DFT results

* TiMnCoSn [F-43m, #216], biaxially strained by +3% in the (001) plane, cell otherwise fixed: HSE06 computed energy gap 0.85 eV
* In4GaP2Sb3 [R3m, #160]: r2SCAN E_f -0.25 eV per atom
* Mg3CdHgSeTe4 [Cm, #8]: r2SCAN average volume per atom 33.0 Å3/atom
* MgYZnGe2 [P3m1]: HSE06 electronic density of states near the Fermi level (within about 0.2 eV) 0.338 states/eV per atom, G_H 29.21 GPa, Young's modulus (Voigt–Reuss–Hill average) 76.34 GPa, elastic stiffness c11 111.0 GPa, elastic stiffness c12 43.02 GPa, elastic stiffness c13 46.95 GPa
* BaPdRhGe2 [I-4m2, #119]: PBEsol K_0 60 GPa
* LuNi2Ge2 [Fmmm]: HSE06 electronic density of states near the Fermi level (within about 0.4 eV) 0.419 states/eV per atom, frequency of the highest optical mode at Γ in the computed cell 266.7 1/cm
* lithium hydroselenide [Cc, #9], ε_[001] = +1.6%, uniaxial: r2SCAN average volume per atom 18.4 Å3/atom
* HfTa2C3 [Immm, #71]: RPA@r2SCAN E_f -0.86 eV per atom